Simulation summary

Compound, Symmetry, Case, Functional, Remark, Result
anatase TiO2, I4_1/amd, "Fe on the Ti site, charge -1, spin 5/2, about D2d symmetry, nucleus: Ti with 6 O at 1.87 to 1.99 Å, 3.75 Å from the atom with the most spin, mean of 4 alike", HSE06, not checked against measurements, quadrupole coupling constant eQV_zz/h for titanium-47 -12.7 MHz; η 0.46
monoclinic HfO2, -, "Ti on the Hf site adjacent to a vacant O site, charge -1, spin 1/2, on the O site with 3 Hf at a mean 2.08 Å, about C1 symmetry, nucleus: Ti with 6 O at 2.04 to 2.41 Å, part of the defect and with the most spin", PBEsol on HSE06 geometries, not checked against measurements, quadrupole coupling constant eQV_zz/h for titanium-47 -24.3 MHz